Calculated properties

formula  space group  case  theory  lowest direct exciton binding energy [eV]  spectral position of the lowest-energy bright exciton [eV]  n(589 nm) with excitonic effects
Be₂BO₃H  R3̄c  +3% biaxial strain in the (0001) plane  HSE06+BSE  1.372  6.274  1.668
AgSnGaF6  P3  -0.75% biaxial strain in the (0001) plane  HSE06+BSE  2.074  4.502  1.916